Simulation summary

Calculations on V₄ZnC₂As [P6̄m2, no. 187] (+1.5% uniaxial strain along [11-20]) with r²SCAN+D3(BJ)-ATM yield a cell volume per atom of 12 Å³ per atom. Calculations on CoPtGe₈ [C222, no. 21] with PET-OMat-S (machine-learned potential) yield a cell volume per atom of 17 Å³ per atom. With r2SCAN meta-GGA, we obtain for MgV2P2O10 [C2/m] (-1% uniaxial strain along [010]) a cell volume per atom of 12 Å³ per atom. With MS0, we obtain for PbMg2S3 [P3m1] a cell volume per atom of 26 Å³ per atom. With MACE-MPA-0 (machine-learned potential), we obtain for PtCoNi₂Al₄ [Amm2, no. 38] a cell volume per atom of 13 Å³ per atom. Calculations on C₁₄H₂₆PdO₆ [P1̄, no. 2] with r²SCAN+rVV10 yield a cell volume per atom of 8 Å³ per atom. With rSCAN, we obtain for Nb₂CN [P3̄m1, no. 164] a cell volume per atom of 11 Å³ per atom. Calculations on Mn₃Fe₂Co₂ [Cm, no. 8] with MEAM (force field) yield a cell volume per atom of 12 Å³ per atom. With r2SCAN meta-GGA, we obtain for NbW₈ [I4/mmm, no. 139] (+1.5% biaxial strain in the (001) plane) a cell volume per atom of 16 Å³ per atom. With SevenNet-l3i5+D3(BJ) (machine-learned potential), we obtain for SeO₂Cl₂ [Fdd2, no. 43] (remark: doubtful: it relaxed to a cell whose proportions differ from the given one's by over 8%) a cell volume per atom of 22 Å³ per atom. Calculations on Fe₃CoPd₂Ni₆ [P4mm, no. 99] (+1.5% biaxial strain in the (110) plane) with DFT (PBEsol) yield a cell volume per atom of 12 Å³ per atom. Calculations on Ir₂AgRh₃Ni₂Al₈ [Amm2, no. 38] with r2SCAN meta-GGA yield a cell volume per atom of 13 Å³ per atom.